First-principles data

Within PBEsol ΔSCF on r2SCAN+rVV10 geometries, an F atom (bonded to Si of the surface) of reacted XeF2 (split into Xe (with no bond to the surface), CH3F (with CH3 from the slab, with no bond to the surface) and F (on Si)) on Si(111) with a full monolayer of CH₃ in on-top sites (θ = 0.87 nm⁻²) (remark: its lab check passed, but had no case like this; other products may be lower) is found to have a F 1s BE (vs. E_vac of the adsorbate-free surface, one-point calibration to experiment) of 689.41 eV.
A surface F atom (bonded to Hf; 0.4 Å below the adsorbate-free surface's top heavy atom; one of 2 alike) beside intact adsorbed benzotriazole on fluorinated m-HfO₂(1̄11) slab with 18.3 F atoms per nm² of surface (θ = 0.76 nm⁻²) was studied in PBEsol ΔSCF on r2SCAN+rVV10 geometries (remark: its lab check passed, but had no case like this; the surface is metastable, as it has a lower form; a bond of the surface opens), where its F 1s BE (vs. E_vac of the adsorbate-free surface, one-point calibration to experiment) equals 691.01 eV.
A surface F atom (bonded to Si, and to Hf of the adsorbate; level with the adsorbate-free surface's top heavy atom) beside intact adsorbed HfCl4 on β-Si₃N₄ (0001) surface holding 6.0 F atoms and 6.0 NH species per nm² (θ = 0.67 nm⁻²) was studied in HSE06 ΔSCF on r2SCAN+rVV10 geometries (remark: its lab check passed, but had no case like this), where its F 1s BE (vs. E_vac of the adsorbate-free surface, one-point calibration to experiment) equals 692.45 eV.
Within r2SCAN ΔSCF on r2SCAN+rVV10 geometries, an F atom (in F3S; bonded to S; F-S 1.60 Å) of reacted SF4 (split into F3S (on O) and F (on Al)) on bare α-Al2O3(0001) (coverage 0.73 per nm²) (remark: its lab check passed, but had no case like this; other products may be lower) is found to have a F 1s BE (vs. E_vac of the adsorbate-free surface, one-point calibration to experiment) of 692.05 eV.
An F atom (bonded to Si of the surface; F-surface Si 1.60 Å; one of 2 alike) of reacted ClF3 (split into Cl (on Ge) and 3 × F (on Si)) on clean Si₀.₅Ge₀.₅(100)-p(2×2) with buckled dimers (θ = 0.82 nm⁻²) was studied in r2SCAN ΔSCF on r2SCAN+rVV10 geometries (remark: one random arrangement of the alloy; other products may be lower), where its F 1s BE (vs. E_vac of the adsorbate-free surface, one-point calibration to experiment) equals 690.34 eV.
An F atom (in F2Si; bonded to Si; one of 2 alike) of reacted SiF2 (turned into CH3F2Si (with CH3 from the slab, on Si)) on α-cristobalite SiO₂(101) slab terminated by 2.4 Me3SiO and 2.4 OH groups per nm² of surface (θ = 0.61 nm⁻²) was studied in r2SCAN ΔSCF on r2SCAN+rVV10 geometries (remark: its lab check passed, but had no case like this; one of several forms of this termination; other products may be lower), where its F 1s BE (vs. E_vac of the adsorbate-free surface, one-point calibration to experiment) equals 691.35 eV.
Within PBEsol ΔSCF on r2SCAN+rVV10 geometries, an F atom (bonded to 3 Y of the surface) of reacted MoF6 (split into F5Mo (on O and Y) and F (on Y)) on bare bixbyite Y2O3(111) (coverage 0.52 per nm²) (remark: its lab check passed, but had no case like this; other products may be lower) is found to have a F 1s BE (vs. E_vac of the adsorbate-free surface, one-point calibration to experiment) of 688.72 eV.